DFT results

At the DFT (LDA) level, PdCuAu3 in Cm, no. 8 (remark: doubtful: it includes the strain energy of another functional's geometry) shows an energy of mixing from PdCu4 and PdAu4 in the I4/m structure of -0.503 meV/atom.